Simulation summary

Q: What does PBE0-D3(BJ)//ωB97X-D3(BJ) give for the gas-phase dissociative electron attachment e⁻ + Hf(EtCp)(NMe2)2 → Hf(NMe2)2⁻ + EtCp (remark: not checked against measurements)?
A: The thermochemical threshold energy at 0 K is 4.14 eV.

Q: What does transition-state theory on r2SCAN+rVV10 give for the reaction Si-O + HF → Si-F + H-O of one molecule with one Si-O bond in SiOₓ glass (x = 1.5, simulated as Si44O66) (for a single 1.66 Å bond selected for its low transition-state energy, attacked Si coordinated by 3 O and 1 Si, leaving O by 2 Si, Si–O–Si angle 121°) (remark: not checked against measurements; the glass is a bond-switching model; may be several orders of magnitude too high; the highest of 2 saddles; no tunnelling or back reaction)?
A: The log10 of the rate constant in s⁻¹ (once the molecule is beside the bond, 25 °C) is 0.7 and the log10 of the rate per bond in s⁻¹ (in equilibrium with the gas at 1 bar, 25 °C) is 0.7.

Q: What does HSE06 on r2SCAN+rVV10 geometries give for a stack of MoS2, WS2 and WS2 (bottom to top) in AbA CaC BcB stacking (stacking listed bottom to top, anions in uppercase, layers strained to a common in-plane lattice constant) (remark: not checked against measurements)?
A: The computed band gap is 1.48 eV.

Q: What does r2SCAN+rVV10 give for a regular As-As bond near the interface of Al2O3 on As-terminated In0.5Ga0.5As(001) (1.2 Å into the In0.5Ga0.5As from interface 1, the upper As-terminated (001) face of In0.5Ga0.5As against Al2O3, total charge 0, reaction: among the atoms of As-As + H2O, a step that breaks As-Al and O-H and forms As-H) (remark: one path at one site in one model; not checked against measurements)?
A: The energy of the initial state relative to the neutral site alone and H2O in the gas is -0.40 eV and the energy of the final state relative to the neutral site alone and H2O in the gas is -0.97 eV.

Task: estimate the r2SCAN+rVV10 result for a gain peak (mostly the O-H stretch of hydrogen-bonded OH bonded to Si; the lower in wavenumber of 2 such) in the infrared difference spectrum (after less before, reacting groups only, field normal to the surface, 20 cm-1 line width) of the step O-H* + Hf(MeCp)2Me(OMe) → O-Hf(MeCp)2(OMe)* + CH4 on α-cristobalite SiO2(101) surface with 4.9 single silanol groups per nm² (lateral cell size 1.6 nm²) (remark: not checked against measurements; the product may have lower forms).
Answer: infrared intensity gained (per cell, as that of one line of the same height) 53 km/mol

Q: What does RPBE ΔSCF on r2SCAN+rVV10 geometries give for a surface Ta atom (bonded to 5 N, and to N of the adsorbate; 0.6 Å below the adsorbate-free surface's top heavy atom) beside intact adsorbed SiMe3(NHSiMe3) on distorted cubic TaN(100) without adsorbates (surface coverage 0.65 nm⁻²) (remark: its lab check passed, but had no case like this; the thin slab distorts; the surface is metastable, as it has a lower form; the slab is probably too thin, so it may be 0.4 eV off; at best metastable, as a reacted form is lower)?
A: The core-level Ta 4f7/2 binding-energy shift (relative to the substrate's own line) is -0.01 eV.

Task: estimate the B2GP-PLYP-D3(BJ)//ωB97X-D3(BJ) result for the gas-phase dissociative ionization e⁻ + PHCl → PCl + H⁺ + 2 e⁻ (remark: not checked against measurements).
Answer: thermochemical threshold energy at 0 K 16.53 eV

Q: What does transition-state theory on ωB97M-V//r2SCAN+rVV10 give for the reaction Mo(cht)(CO)3 → Mo(cht)(CO)2* + CO (Mo(cht)(CO)3 = tricarbonyl(cycloheptatriene)molybdenum) at a full inhibitor layer of (dimethylamino)trimethylsilane (bound by SiMe3(NMe2) + H* → SiC3H9* + C2H7N; 2.7 per nm²), less one molecule per cell, on amorphous Al2O3 with 7.2 OH per nm² (1.11 nm² cell, gas at 10 Pa) (remark: not checked against measurements; an unconfirmed saddle; one patch of a glass that a learned potential made; the slab has a lower form; with estimated vibrations)?
A: The Arrhenius activation energy of the reaction from the adsorbed state (250 °C) is 1.54 eV, the log10 of the rate constant of the reaction from the adsorbed state in s⁻¹ (250 °C) is -1.8, the log10 of the reverse rate constant in s⁻¹ (250 °C) is 2.2 and the log10 of the reaction probability per collision (250 °C) is -11.6.

Task: estimate the LDA result for SrHfO3 in the perovskite structure with 1 Ta and 1 N substituting for Hf and O, respectively, per 8 f.u. (minimum-energy configuration among those sampled, fully optimized, P1 symmetry, a ≤ b ≤ c in pseudocubic notation, monodomain, clamped-cell response at 0 K) (remark: the same calculation in r2SCAN+rVV10 missed its lab check; the cell is polar, so this may be a frozen ferroelectric's response).
Answer: lowest principal static permittivity 28.0, middle principal static permittivity 31.1 and highest principal static permittivity 34.0

Task: estimate the transition-state theory on optB88-vdW//r2SCAN+rVV10 result for the reaction [CHO2]* + HfCl4 → Cl* + [CHO2]HfCl3 at a full inhibitor layer of HCOOH (bound by HCOOH + NH2* → CHO2* + NH3; 4.3 per nm²), less one molecule per cell, on amorphous Si3N4 with 4.3 NH2 and 4.3 NH per nm² (1.16 nm² cell, gas at 10 Pa) (remark: not checked against measurements; an unconfirmed saddle; its edge-sharing tetrahedra may be unusually reactive; one patch of a glass that a learned potential made; the slab has a lower form; with estimated vibrations).
Answer: log10 of the net rate per site in s⁻¹, ignoring competing reactions (150 °C) -3.4, log10 of the net rate per site in s⁻¹, ignoring competing reactions (250 °C) 0.3 and log10 of the net rate per site in s⁻¹, ignoring competing reactions (350 °C) 1.1

Q: What does PBEsol on rescaled r2SCAN geometries give for carbon at an interstitial site in W [Im-3m] (C at the most stable site, with 6 W neighbors, diamond reference) (remark: the same calculation in r2SCAN missed its lab check on heats of solution)?
A: The solution energy (without zero-point energy) is 1.99 eV.

Q: What does rev-vdW-DF2 give for SiF3N(CH3)2_ads → SiF2N(CH3)2_ads + F_ads on silicon-terminated NbSi2(10-12) (remark: the saddle has no imaginary mode on a rigid slab; the surface itself rearranges; DFT didn't follow the whole path)?
A: The Si-F distance in the transition state (breaking bond) is 2.79 Å, the net Bader charge on the adsorbate in the transition state is -1.07 e and the zero-point correction to the forward barrier is -0.03 eV.

Task: estimate the r2SCAN with semicore states result for an O atom (bonded to 2 Ga and 2 Zn at 1.86 to 2.11 Å) in amorphous oxide of Ga and Zn in the atomic ratio 2:1 (non-defective cell, melt-quench realization 2) (remark: such values missed their lab check; a learned potential made the glass).
Answer: quadrupole coupling C_Q of ¹⁷O 3.52 MHz

Task: estimate the harmonic transition-state theory on rev-vdW-DF2 result for MoO(OH)Cl* → MoO(OH)* + Cl* on the Mo/N-terminated β-Mo2N(001) surface (remark: this method missed its lab check on barriers).
Answer: log10 of the forward rate constant in s⁻¹ (200 °C) 10.8, log10 of the forward rate constant in s⁻¹ (300 °C) 11.1, log10 of the forward rate constant in s⁻¹ (400 °C) 11.3 and log10 of the backward rate constant in s⁻¹ (300 °C, per site at unit coverages) 8.3

Q: What does HSE06 give for hafnium-site magnesium in ordered Hf0.5Zr0.5O2 [Pc] (alloy with ordered site occupancies, energetically preferred defect structure taken separately for each charge) (remark: not checked against measurements)?
A: The relaxation volume (charge -1, Fermi level at the valence band top) is 1.3 Å³ and the relaxation volume (charge -1, Fermi level at the conduction band bottom) is -0.4 Å³.

Q: What does HSE06 give for LiRhAl2 [Fm-3m] (remark: not checked against measurements)?
A: The Fermi surface area summed over both spins is 36.7 Å⁻², the mean Fermi velocity is 10.6 ×10⁵ m/s and the density of states at the Fermi level is 0.302 states/(eV atom).

Q: What does ωB97M-V//ωB97X-D3(BJ) give for the gas-phase dissociation MgCpH⁻ → MgCp⁻ + H (remark: not checked against measurements; more diffuse functions might bind the anion more; the ion is at best metastable)?
A: The dissociation energy at 0 K is 1.81 eV.

Q: What does RPBE//r2SCAN+rVV10 give for the reaction Br* + H* → HBr(g) (recombinative desorption) at two neighbouring atoms of a step's edge (Ge-Br and Ge-H) on stepped Si(001)-(2×1) with nonrebonded SB steps, H-terminated except at the reaction site (4.73 nm² slab cell) (remark: not checked against measurements; a state with two lone dangling bonds may have a lower, spin-polarized form; its electronic state is in doubt)?
A: The reaction energy (to the separated products) is 1.88 eV and the desorption energy of the gaseous product is 0.00 eV.

Q: What does r2SCAN on HSE06 geometries give for the phosphorus-oxygen pair (P_Si–O_C) in 4H-SiC (4H polytype, charge +2, spin 1/2, on the hexagonal site of C and the quasi-cubic site of Si, about Cs symmetry, nucleus: O with 3 Si at 1.84 Å, part of the defect, 2.62 Å from the atom with the most spin)?
A: The quadrupole coupling eQVzz/h of ¹⁷O is 6.13 MHz and the net spin on the atom (in its Voronoi cell) is 0.086 electrons.

Task: estimate the r2SCAN + T-matrix and Boltzmann transport result for Cl on O's site in rutile GeO2 [P42/mnm] (charge +1, no free-carrier scattering, 1e20 defects/cm³) (remark: this method missed its lab check on dopants that give free carriers; the defect's scattering is probably a little low; rough, as an atom is too loosely held to be harmonic).
Answer: mean phonon-defect scattering rate from the force-constant change alone (1.5 THz) 3.1 ns⁻¹, mean phonon-defect scattering rate from the force-constant change alone (2 THz) 11 ns⁻¹, mean phonon-defect scattering rate from the force-constant change alone (3 THz) 130 ns⁻¹, mean phonon-defect scattering rate from the force-constant change alone (4 THz) 17 ns⁻¹, mean phonon-defect scattering rate from the force-constant change alone (6 THz) 59 ns⁻¹ and mean phonon-defect scattering rate from the force-constant change alone (8 THz) 53 ns⁻¹

Task: estimate the r2SCAN+rVV10 result for the 180° polarization domain wall on (10-10) in wurtzite-structure ZnS (zigzag IDB*, -2% biaxial strain in the c-plane) (remark: not checked against measurements; small changes of the gap are unreliable).
Answer: computed band gap (of a single domain, on the supercell's k-mesh) 2.77 eV, computed band gap (with the walls, on the supercell's k-mesh) 2.82 eV, valence band edge relative to a single domain's 0.00 eV and conduction band edge relative to a single domain's 0.05 eV

Q: What does rev-vdW-DF2 give for Co(CO)3(NO) adsorbed on the Cl-precovered (6.8 nm⁻²), Co/Si-terminated CoSi(100) surface (simulation cell of 1.17 nm² in the surface plane) (remark: this method missed its lab check on clean surfaces; the surface itself rearranges; a bond is so stretched that an adsorbate may be little more than its pieces; the layer rearranges into a higher form than its reference, and a lower one may exist; a pose with a barely broken bond is lower; an adsorbed state may be short-lived; it may split as it lands)?
A: The change in adsorption energy from the clean surface (positive if weaker) is 0.57 eV.

Task: estimate the r²SCAN result for an O atom (bonded to 1 In, 1 Ga and 1 Zn; 3.11 Å from the defect) at an O vacancy holding one H (charge +1; as H on metal; the missing O was bonded to 3 In and 1 Zn; nearest metals In at 1.9 Å, In at 2.2 Å, In at 2.3 Å, Ga at 3.5 Å and Zn at 3.5 Å) in amorphous phase of In-Ga-Zn-O with 2:1:1 cation stoichiometry (remark: not checked against measurements; a learned potential made the glass; includes a lasting rearrangement of the glass; without the cell's charged background, about 0.2 eV higher per unit of positive charge; with the core hole its sign may differ).
Answer: initial-state O 1s binding-energy shift (relative to its element's mean in the defect-free film) -0.32 eV and initial-state O 1s binding-energy shift (relative to the same atom without the defect) 0.05 eV

Q: What does ωB97M-V//ωB97X-D3(BJ) give for the gas-phase ion-pair formation e⁻ + Zn(NEt2)2 → Zn(NEt2)⁻ + NEt2⁺ (rearranged) + e⁻ (remark: not checked against measurements)?
A: The thermochemical threshold energy at 0 K is 6.90 eV.

Task: estimate the HSE06 on r2SCAN geometries result for Nb-doped InGaZnO4 (R3m, 25% of Ga sites substituted, 3.1×10²¹ cm⁻³) (Ga and Zn ordered into separate layers, periodic C1h impurity centers in the neutral charge state, lattice vectors from r2SCAN before doping, SOC off) (remark: not checked against measurements; another form is close in energy, and other methods may prefer it; one dopant per cell can't show mixed charge states).
Answer: number of free electrons per dopant 1

Task: estimate the r²SCAN result for an In atom (neighbours O at 2.03, 2.14, 2.15 and 2.63 Å; H at 1.75 Å; nearest metal In at 2.99 Å; 1.75 Å from the defect) at an O vacancy holding one H (charge +1; as H on metal; the missing O was bonded to 2 In and 2 Zn; nearest metals In at 2.1 Å, In at 2.3 Å, Zn at 2.5 Å, Zn at 3.1 Å and In at 3.7 Å) in amorphous phase of In-Ga-Zn-O with 2:1:2 cation stoichiometry (remark: such values missed their lab check, which had only other elements; a learned potential made the glass).
Answer: quadrupole coupling C_Q of ¹¹⁵In -430 MHz and field-gradient asymmetry η 0.18

Task: estimate the PBEsol result for Cu diffusion along the symmetrical [1-10] tilt boundary (Σ = 3, (111) boundary plane) in face-centred cubic Al (remark: the same calculation in r2SCAN missed its lab check).
Answer: segregation energy from its most stable site in bulk Al (negative if bound) 0.01 eV

Q: What does r²SCAN give for a suspended (100)-oriented film, 0.75 nm in thickness, of AlRu [Pm-3m] (5 atomic layers thick, Al-terminated top and bottom, top side covered with 5.6 ordered N adatoms per nm², current in the [010] direction at 300 K, site-projected within atomic spheres) (remark: the adsorbed layer is unstable against desorbing as molecules)?
A: The share of the ballistic conductance (on the adsorbed N) is 7.5 %, the share of the ballistic conductance (layer 1 from the top, Al) is 2.6 %, the share of the ballistic conductance (layer 2 from the top, Ru) is 56.6 %, the share of the ballistic conductance (layer 3 from the top, Al) is 2.2 %, the share of the ballistic conductance (layer 4 from the top, Ru) is 28.7 % and the share of the ballistic conductance (layer 5 from the top, Al) is 2.4 %.

Task: estimate the r²SCAN result for an O atom (bonded to 3 In; 3.50 Å from the defect) at an O vacancy (charge 0; the missing O was bonded to 4 In; nearest metals In at 1.8 Å, In at 2.0 Å, In at 2.8 Å, In at 2.8 Å and In at 3.7 Å) in amorphous oxide of In and Zn in the atomic ratio 5:1 (remark: such values missed their lab check; a learned potential made the glass; the structure isn't a minimum in HSE06; it may ionize in a larger cell; includes a lasting rearrangement of the glass).
Answer: quadrupole coupling C_Q of ¹⁷O 3.64 MHz and field-gradient asymmetry η 0.35

Q: What does rev-vdW-DF2 give for an adlayer of IrCp on Ir(111) (simulation cell of 1.61 nm² in the surface plane) (remark: a forced packing, past saturation)?
A: The work function (5.6 per nm²) is 4.33 eV and the mean Bader charge per adsorbate (5.6 per nm²) is -0.02 e.

Task: estimate the r2SCAN-D4//ωB97X-D3(BJ) result for gaseous OsCp2 (name: bis(cyclopentadienyl)osmium) (remark: not checked against measurements).
Answer: adiabatic ionization energy 6.93 eV

Q: What does HSE06 give for Ni12BaB6 [R-3m] (r2SCAN lattice parameters and atomic positions)?
A: The product ρλ of resistivity and mean free path (constant mean free path, along a) is 15.9 ×10⁻¹⁶ Ω m², the product ρλ of resistivity and mean free path (constant mean free path, along c) is 21.7 ×10⁻¹⁶ Ω m² and the product ρλ of resistivity and mean free path (constant mean free path, from the conductivity's mean over directions) is 17.4 ×10⁻¹⁶ Ω m².